CdSiAsF [P3m1, No. 156] / rev-vdW-DF2 / density 4.749 g/cm³ / mean distance to the nearest neighbour 2.363 Å / lattice constant a 3.781 Å / lattice constant c 13.24 Å / mean distance from the F site to its 3 nearest neighbours 2.270 Å
MgHgZn2O4 [Cm, No. 8] / PBEsol / density 6.652 g/cm³ / mean distance to the nearest neighbour 2.002 Å / lattice constant a 12.25 Å / lattice constant b 3.315 Å / lattice constant c 5.751 Å / β of the conventional cell 116.3 °
EuAlGe [P-6m2, No. 187] / PBEsol / density 6.271 g/cm³ / mean distance to the nearest neighbour 2.718 Å / lattice constant a 4.247 Å / lattice constant c 4.264 Å / mean distance from the Eu site to its 12 nearest neighbours 3.249 Å
Zr3Si3N8 [R-3m, No. 166] / PBE / density 5.030 g/cm³ / mean distance to the nearest neighbour 1.986 Å / lattice constant a 5.927 Å / lattice constant c 15.30 Å / mean distance from the Zr site to its first shell of neighbours 2.114 Å
TiWN2 [P4/mmm, No. 123] / PBEsol / density 11.20 g/cm³ / mean distance to the nearest neighbour 2.125 Å / lattice constant a 3.010 Å / lattice constant c 4.250 Å / mean distance from the W site to its 6 nearest neighbours 2.127 Å
Zn2HgS2Se [P3m1, No. 156] / PBEsol / density 5.921 g/cm³ / mean distance to the nearest neighbour 2.387 Å / lattice constant a 3.938 Å / lattice constant c 9.909 Å / mean distance from the Zn site to its 4 nearest neighbours 2.377 Å
TaNb2W3 [P2/m, No. 10] / r2SCAN / density 15.09 g/cm³ / mean distance to the nearest neighbour 2.753 Å
ZrSiC2 [R3m, No. 160] / PBE / density 4.426 g/cm³ / mean distance to the nearest neighbour 1.982 Å / lattice constant a 3.313 Å / mean distance from the Zr site to its 4 nearest neighbours 2.158 Å